Calculated properties

Formula, Symmetry, System, Theory, Remark, Result
bare RuAl(110), -, "C atom (bonded to 2 F and C, and to Ru of the surface; one of 2 alike) of intact adsorbed hexafluorobutadiene, coverage 1.00 per nm²", r²SCAN ΔSCF on r²SCAN+rVV10 geometries, "not checked against measurements; at best metastable, as a reacted form is lower", "core-level C 1s binding-energy shift (relative to C bonded to 2 F and C in gaseous C4F6, after adding the adsorbate-free surface's work function) -3.68 eV; initial-state part of the C 1s shift (relative to C bonded to 2 F and C in gaseous C4F6, after adding the adsorbate-free surface's work function) -0.73 eV; final-state (screening) part of the C 1s shift (relative to C bonded to 2 F and C in gaseous C4F6, after adding the adsorbate-free surface's work function) -2.95 eV"
α-cristobalite SiO2(101) with 4.9 single silanols per nm², -, "C atom (in C4H12NSi; bonded to 3 H and C; one of 3 alike) of the adsorbed product of the step O-H* + SiH2(NHtBu)2 → O-SiH2(NHtBu)* + tBuNH2, coverage 0.61 per nm²", PBEsol ΔSCF on r²SCAN+rVV10 geometries, not checked against measurements; the product may have lower forms, core-level C 1s binding-energy shift (relative to C bonded to 3 H and C in gaseous SiH2(NHtBu)2) 0.11 eV
clean AlN(10-10) surface, -, "C atom (in C3H9Si; bonded to 3 H and Si, and to Al of the surface) of reacted SiMe4 (split into C3H9Si (on Al and N) and CH3 (on Al)), surface coverage 1.08 nm⁻²", r²SCAN ΔSCF on r²SCAN+rVV10 geometries, not checked against measurements; other products may be lower, core-level C 1s binding-energy shift (relative to C bonded to 3 H and Si in gaseous SiMe4) 0.09 eV; initial-state part of the C 1s shift (relative to C bonded to 3 H and Si in gaseous SiMe4) 1.63 eV; final-state (screening) part of the C 1s shift (relative to C bonded to 3 H and Si in gaseous SiMe4) -1.54 eV
clean α-Al2O3(0001) slab, -, "C atom (bonded to 2 H, C and Al, and to Al of the surface) of intact adsorbed AlEt3, surface coverage 0.73 nm⁻²", HSE06 ΔSCF on r²SCAN+rVV10 geometries, "not checked against measurements; at best metastable, as a reacted form is lower", "core-level C 1s binding-energy shift (relative to C bonded to 2 H, C and Al in gaseous AlEt3) -0.25 eV"
(0001) surface of β-Si3N4 with OH and NH coverages of 6.0 and 6.0 nm⁻², -, "C atom (in C3H9Si; bonded to 3 H and Si; one of 3 alike) of the adsorbed product of the step O-H* + SiMe3(NMe2) → O-SiMe3* + HNMe2, surface coverage 0.67 nm⁻²", HSE06 ΔSCF on r²SCAN+rVV10 geometries, "not checked against measurements; the surface is metastable, as it has a lower form; the product may have lower forms", core-level C 1s binding-energy shift (relative to C bonded to 3 H and Si in gaseous SiMe3(NMe2)) -0.04 eV
2×1-reconstructed Si(100) slab with both atoms of every dimer singly H-terminated, -, "C atom (in C2H5O; bonded to 3 H and C) of reacted MeCHO (turned into C2H5O (with H from the slab, on Si)), surface coverage 0.85 nm⁻²", HSE06 ΔSCF on r²SCAN+rVV10 geometries, not checked against measurements; other products may be lower, core-level C 1s binding-energy shift (relative to C bonded to 3 H and C in gaseous MeCHO) -1.85 eV
Ru(0001) slab with H adatoms in threefold fcc sites at full monolayer coverage, -, "C atom (in CH4, which has no bond to the surface; bonded to 4 H) of reacted AlMe2(OiPr) (split into C4H10AlO (on Ru) and CH4 (with H from the slab, with no bond to the surface)), surface coverage 0.99 nm⁻²", RPBE ΔSCF on r²SCAN+rVV10 geometries, not checked against measurements; other products may be lower; the hole is probably overscreened in this small cell, "core-level C 1s binding-energy shift (relative to C bonded to 3 H and Al in gaseous AlMe2(OiPr), after adding the adsorbate-free surface's work function) -0.02 eV"
Mo(110)-(2×1) with 0.5 ML of O in threefold hollow sites, -, "C atom (in C2H6Ga; bonded to 3 H and Ga; one of 2 alike) of reacted GaMe3 (split into C2H6Ga (on O) and CH3 (on Mo)), surface coverage 0.89 nm⁻²", RPBE ΔSCF on r²SCAN+rVV10 geometries, not checked against measurements; other products may be lower, "core-level C 1s binding-energy shift (relative to C bonded to 3 H and Ga in gaseous GaMe3, after adding the adsorbate-free surface's work function) -0.68 eV"
"bare NiSi (010) substrate (Pnma axes, b < a, c)", -, "C atom (bonded to 3 H and Al, and to Ni of the surface) of intact adsorbed AlMe2Cl, surface coverage 0.89 nm⁻²", RPBE ΔSCF on r²SCAN+rVV10 geometries, "not checked against measurements; the thin slab distorts; the surface is metastable, as it has a lower form; at best metastable, as a reacted form is lower", "core-level C 1s binding-energy shift (relative to C bonded to 3 H and Al in gaseous AlMe2Cl, after adding the adsorbate-free surface's work function) -1.70 eV"
ordered Hf0.5Zr0.5O2, Pc, "C atom occupying an O lattice site paired with a C atom occupying an O lattice site, polar orthorhombic phase, Hf and Zr in alternate (001) planes, charge -2, on the O site with 2 Hf at 2.12 to 2.24 Å and 2 Zr at 2.15 to 2.26 Å and the O site with 2 Zr at 2.03 to 2.16 Å and 1 Hf at 2.13 Å, atom: C with 1 C at 1.52 Å, 2 Hf at 2.15 to 2.24 Å and 2 Zr at 2.16 to 2.29 Å, part of the defect", r²SCAN ΔSCF, such values missed their lab check, core-level C 1s binding-energy shift (relative to C on O's site at charge -2) 1.61 eV; initial-state part of the C 1s shift (relative to C on O's site at charge -2) 1.47 eV; final-state (screening) part of the C 1s shift (relative to C on O's site at charge -2) 0.14 eV
clean m-ZrO2(-111), -, "C atom (in C5HF6O2; bonded to O and 2 C; one of 2 alike) of reacted hexafluoroacetylacetone (enol) (split into C5HF6O2 (on Zr) and H (on O)), surface coverage 0.75 nm⁻²", r²SCAN ΔSCF on r²SCAN+rVV10 geometries, "not checked against measurements; other products may be lower; less sure, as electrons probably drifted into a level that the hole pulls down", "core-level C 1s binding-energy shift (relative to C bonded to O and 2 C in gaseous Hhfac, 1.31, 1.36 and 1.52 Å from its heavy neighbours) -1.40 eV; final-state (screening) part of the C 1s shift (relative to C bonded to O and 2 C in gaseous Hhfac, 1.31, 1.36 and 1.52 Å from its heavy neighbours) -1.48 eV"
clean Rh(111), -, "C atom (in C4MoO4; bonded to O and Mo, and to 3 Rh of the surface) of reacted Mo(CO)6 (split into C4MoO4 (on Rh) and 2 × CO (on Rh)), surface coverage 1.01 nm⁻²", PBEsol ΔSCF on r²SCAN+rVV10 geometries, not checked against measurements; other products may be lower, "core-level C 1s binding-energy shift (relative to C bonded to O and Mo in gaseous hexacarbonylmolybdenum, after adding the adsorbate-free surface's work function) -2.65 eV"
clean NiAl(110) surface, -, "C atom (bonded to H, 2 C and Co; one of 5 alike) of intact adsorbed CoCp(CO)2, surface coverage 1.08 nm⁻²", PBEsol ΔSCF on r²SCAN+rVV10 geometries, not checked against measurements, "core-level C 1s binding-energy shift (relative to C bonded to H, 2 C and Co in gaseous CoCp(CO)2, after adding the adsorbate-free surface's work function) -1.73 eV"
SiO2 on 4H-SiC(0001) and (000-1) (model 2), -, C atom (bonded to 4 Si at 1.81 to 1.99 Å; 1.8 Å from the defect's centre; 1.2 Å into the 4H-SiC from the interface at the Si face (0001) of 4H-SiC) at a Si dangling bond (backed by three C) (charge +1; 1.1 Å into the 4H-SiC from the interface at the Si face (0001) of 4H-SiC) in a stack, HSE06 ΔSCF, atoms' shifts narrowly missed their lab check; one small model of the interface, core-level C 1s binding-energy shift (relative to the same atom without the defect) 0.99 eV
"hydroxylated monoclinic HfO2(-111) surface (2.3 terminal OH/nm², 2.3 bridging OH/nm²)", -, "C atom (bonded to 3 H and C; one of 3 alike) of intact adsorbed NEt3, surface coverage 0.76 nm⁻²", HSE06 ΔSCF on r²SCAN+rVV10 geometries, not checked against measurements, core-level C 1s binding-energy shift (relative to C bonded to 3 H and C in gaseous NEt3) -0.06 eV
bare CoSi2(111) slab whose topmost trilayer is Si–Co–Si, -, "C atom (in CH3; bonded to 3 H, and to Si of the surface) of reacted AlMe2Cl (split into CH3AlCl (on Co and Si) and CH3 (on Si)), surface coverage 0.91 nm⁻²", r²SCAN ΔSCF on r²SCAN+rVV10 geometries, not checked against measurements; other products may be lower, "core-level C 1s binding-energy shift (relative to C bonded to 3 H and Al in gaseous AlMe2Cl, after adding the adsorbate-free surface's work function) -1.40 eV; initial-state part of the C 1s shift (relative to C bonded to 3 H and Al in gaseous AlMe2Cl, after adding the adsorbate-free surface's work function) 1.14 eV; final-state (screening) part of the C 1s shift (relative to C bonded to 3 H and Al in gaseous AlMe2Cl, after adding the adsorbate-free surface's work function) -2.54 eV"
clean Ir(111), -, "C atom (bonded to H and 2 C, and to Ir of the surface; one of 2 alike) of intact adsorbed pyrrole, surface coverage 0.98 nm⁻²", r²SCAN ΔSCF on r²SCAN+rVV10 geometries, not checked against measurements, "core-level C 1s binding-energy shift (relative to C bonded to H and 2 C in gaseous pyrrole, after adding the adsorbate-free surface's work function) 0.23 eV; initial-state part of the C 1s shift (relative to C bonded to H and 2 C in gaseous pyrrole, after adding the adsorbate-free surface's work function) 3.32 eV; final-state (screening) part of the C 1s shift (relative to C bonded to H and 2 C in gaseous pyrrole, after adding the adsorbate-free surface's work function) -3.09 eV"
pristine β-Ga2O3(010), -, "C atom (in C3H9Si; bonded to 3 H and Si; one of 3 alike) of the adsorbed product of the step SiMe3(NMe2) → SiMe3* + NMe2*, surface coverage 0.73 nm⁻²", PBEsol ΔSCF on r²SCAN+rVV10 geometries, "not checked against measurements; the surface is metastable, as it has a lower form; the product may have lower forms", core-level C 1s binding-energy shift (relative to C bonded to 3 H and Si in gaseous SiMe3(NMe2)) 0.15 eV
4H-CSi, P63mc, "interstitial H paired with a B atom occupying a Si lattice site, 4H polytype, charge 0, on the Si site with 4 C at 1.89 to 1.90 Å, atom: C with 1 B at 1.65 Å and 3 Si at 1.90 to 1.92 Å, 1.6 Å from the defect", PBEsol ΔSCF on r²SCAN geometries, such values missed their lab check, core-level C 1s binding-energy shift (relative to the same site in the perfect crystal) 0.15 eV; core-level C 1s binding-energy shift (relative to the mean over C's sites in the perfect crystal) 0.17 eV
clean W(110), -, "C atom (bonded to 3 H and C; one of 2 alike) of intact adsorbed 3-hexyne, surface coverage 0.88 nm⁻²", RPBE ΔSCF on r²SCAN+rVV10 geometries, not checked against measurements, "core-level C 1s binding-energy shift (relative to C bonded to 3 H and C in gaseous hexyne, after adding the adsorbate-free surface's work function) -1.03 eV"
bare C54-TiSi2(001), -, "C atom (in CH3; bonded to 3 H, and to Si and Ti of the surface) of reacted GaMe3 (split into C2H6Ga (on Si and Ti) and CH3 (on Si and Ti)), coverage 0.64 per nm²", r²SCAN ΔSCF on r²SCAN+rVV10 geometries, "not checked against measurements; the thin slab distorts; the surface is metastable, as it has a lower form; other products may be lower", "core-level C 1s binding-energy shift (relative to C bonded to 3 H and Ga in gaseous GaMe3, after adding the adsorbate-free surface's work function) -1.40 eV; initial-state part of the C 1s shift (relative to C bonded to 3 H and Ga in gaseous GaMe3, after adding the adsorbate-free surface's work function) 1.16 eV; final-state (screening) part of the C 1s shift (relative to C bonded to 3 H and Ga in gaseous GaMe3, after adding the adsorbate-free surface's work function) -2.56 eV"